Simulation summary

## ZnLi2GeS4 (#7), valence-band holes
r²SCAN + spin-orbit coupling results
peak thermoelectric power factor per relaxation time at room temperature for a thermopower magnitude of 100 μV/K or more: 10 ×10¹⁰ W/(m K² s)